DFT results

formula  symmetry  method  400–700 nm absorption cross section per volume of a sphere in water in the small-particle limit [μm²/μm³]  700–1350 nm absorption cross section per volume of a sphere in water in the small-particle limit [μm²/μm³]
Hf$_{5}$Sb$_{3}$Zn  #193  r²SCAN  15  4.6